First-principles data

| formula | space group | system | theory | remark | formation enthalpy [eV] |
|---|---|---|---|---|---|
| CuIn5S4Se4 | P-42m | neutral indium vacancy (next to 2 S and 2 Se), 28-site supercell, all Δμ = 0 relative to the elemental phases | DFT (LDA) | doubtful: it includes the strain energy of another functional's geometry | 4.17 |
| Mg2Y3CrS8 | R-3m | neutral sulfur vacancy (next to 1 Mg and 3 Y), 28-site supercell, all Δμ = 0 relative to the elemental phases | DFT-r2SCAN | - | 4.66 |
| LaFe2Ga9 | P6/mmm | neutral Ga interstitial, 24-atom cell, from the pure elements | DFT-r2SCAN | - | 1.49 |
| ScHf5N6 | C2/m | neutral scandium-on-hafnium antisite (site 1 of 3), 36-site supercell, all Δμ = 0 relative to the elemental phases | DFT-PBEsol | - | -0.82 |
| Ca5SbP2 | I4/mcm | neutral antimony-on-calcium antisite (3-fold site), 32-site supercell, all Δμ = 0 relative to the elemental phases | PET-OMat-S (machine-learned potential) | - | 1.78 |
| FePt9Ga2 | P4/mmm | neutral gallium-on-platinum antisite (site 3 of 4), 48-site supercell, all Δμ = 0 relative to the elemental phases | DFT-r2SCAN | not the ground state | -0.82 |
| SrLaAgSe3 | C2/m | neutral lanthanum vacancy, 36-site supercell, all Δμ = 0 relative to the elemental phases | DFT-r2SCAN | doubtful: it includes the strain energy of another functional's geometry | 7.74 |
| V6PtAl | Pm-3 | neutral interstitial carbon, 32-site supercell, all Δμ = 0 relative to the elemental phases | DFT-r2SCAN | - | 1.05 |